Calculated properties

When a film, in (110) orientation, of Au₈Sb (about 13 Å thick, with Ag for the outermost Au) is calculated with DFT (r2SCAN), the WF is 4.29 eV. When a Cd-on-Hg substitution in Hg₂Mo₂O₇ [P2/c, #13] (1 in 8) is calculated with hybrid DFT (HSE06), the theoretical largest energy gap near the Fermi level is 3.054 eV and the theoretical HOMO-LUMO gap is 3.054 eV. We ran hybrid DFT (HSE06) on a neutral In vacancy in Ca₄Au₅In [P4/mmm, #123] (40-atom cell, from the pure elements) (remark: doubtful: it includes the strain energy of another functional's geometry) and found that its formation energy is 0.58 eV. When Cd substituting for Cu in LiCu2Si [Fm-3m] (1 in 16) is calculated with optB86b-vdW, the density of states within about 0.4 eV of the Fermi energy is 0.211 states/eV per atom. When Hf₃NiGe₂ [Pnma, #62] is calculated with HISS, the theoretical bandgap energy is 0.00 eV. When a Pt-on-Rh substitution (9-fold site) in Rh₂Al₅ [P6₃/mmc, #194] (1 in 8) is calculated with DFT (PBEsol), the density of states within about 0.4 eV of the Fermi energy is 0.225 states/eV per atom. When Sc₂Pt₃Sn [P-3m1, #164] is calculated with hybrid DFT (HSE06), the theoretical bandgap energy is 0.00 eV. We ran SCAN+rVV10 on a film, in (11-20) orientation, of BaAuGa₂ (about 9 Å thick (on the ordered crystal's own axes), with In for the outermost Ga) and found that its WF is 3.64 eV. We ran hybrid DFT (HSE06) on the (010) surface of HfW₃C₄ [C2/m, #12] (7.8 Å film) and found that its density of states within about 0.2 eV of the Fermi energy is 0.357 states/eV per atom. When La₂ZnPtO₆ [R-3, #148] is calculated with DFT (PBEsol), the harmonic average of the effective mass of holes over crystal directions is 1.868 mₑ, the G_H is 51.65 GPa, the E_VRH is 140.6 GPa, the elastic tensor component C11 is 254.2 GPa and the elastic tensor component C12 is 157.3 GPa. We ran DFT-LDA on the (010) surface of discandium trisulfide [Fddd, #70] (10.3 Å film) and found that its ionisation energy is 5.83 eV. When KLiZnTe2 [C2/m] is calculated with hybrid DFT (HSE06), the theoretical bandgap energy is 2.38 eV.